First-principles data

KMnO2 in C2/m, no. 12 | r2SCAN+U | largest atomic moment 3.33 μB | magnetisation 0.00 T | lead of parallel spins over the best other order -41 meV per magnetic atom
BeZn2P2 in P42/nmc, no. 137 | DFT-r2SCAN | volume 16.5 Å³/atom
CrV3O8 in Cm, no. 8 | r2SCAN+U | largest atomic moment 2.32 μB | magnetisation 0.49 T | lead of parallel spins over the best other order 11 meV per magnetic atom
Sc3GaC in Cmcm, no. 63 | DFT-r2SCAN | largest atomic moment 0.21 μB | magnetisation 0.13 T | size of the spin polarisation at Fermi level 28 %
K4Au2Te in Cmmm, no. 65 | DFT-HSE06 | calculated band gap 1.58 eV
HfNiBeB3 in Amm2, no. 38 | DFT-r2SCAN | energy of formation -0.43 eV/atom
Sr2Mn3As2O2 in I4/mmm, no. 139 | DFT-r2SCAN | net moment 0.00 μB/atom
K3MnN3 in C2/m, no. 12 | DFT-r2SCAN | energy of formation -0.31 eV/atom